Simulation summary

Formula	Space group	Case	Method	Result
S2SnSr	Cm	on the lattice of SrSnSe2	LDA	computed band gap 0.94 eV
CdGe4Mg	P2/m	-	PBEsol+D3(BJ)	density of states within about 0.4 eV of the Fermi energy 0.273 states/eV per atom